First-principles data

| formula | space group | system | method | remark | direction-averaged initial slope dρ_H/dB of the ordinary Hall resistivity at 295 K (negative if electron-like) [×10⁻¹⁰ m³/C] |
|---|---|---|---|---|---|
| Ta2PdSe6 | C2/m, No. 12 | r2SCAN-optimized geometry with lattice parameters b < c < a | PBEsol + Boltzmann transport with a constant relaxation time | the same calculation in r2SCAN missed its lab check on Hall coefficients for a constant mean free path; without dispersion, so weakly bound layers or chains may lie too far apart; the mean Hall coefficient's sign depends on the scattering that is assumed; so anisotropic that a polycrystal's value can lie far from the mean; numerically unsure, as it hardly conducts in one direction | -8.63 |